First-principles data

| Compound | Space group | Case | Method | Remark | Defect formation energy [eV] |
|---|---|---|---|---|---|
| Y2Rh5P2 | No. 123 | neutral H interstitial, 36-site supercell, all Δμ = 0 relative to the elemental phases | LDA | doubtful: it includes the strain energy of another functional's geometry | -0.66 |
| ScGa3Al2N6 | No. 115 | neutral Al vacancy, 48-site supercell, all Δμ = 0 relative to the elemental phases | BEEF-vdW | doubtful: it includes the strain energy of another functional's geometry | 8.50 |
| Be2Cl3I | Cm | neutral Be vacancy, 36-atom cell, from the pure elements | r2SCAN+D3(BJ) | - | 4.50 |
| Pt2Cu | No. 156 | neutral Pt vacancy (site 1 of 4), 36-atom supercell, Pt-rich conditions | PBEsol | - | 1.51 |